r2SCAN molecular dynamics gives the recoil ejection of Mo from the surface of bare Mo(100) (kick 25° from the outward normal at a random open azimuth to the Mo atom, which has 9 Mo-Mo bonds to the surface and is outermost, 0.79 nm² cell at 0 K) (remark: not checked against measurements) an estimated outward translational energy of the desorbed Mo atom after a recoil of 8.699 eV of 0.19 eV, an estimated outward translational energy of the desorbed Mo atom after a recoil of 9.177 eV of 0.56 eV and an estimated outward translational energy of the desorbed Mo atom after a recoil of 10.18 eV of 1.41 eV.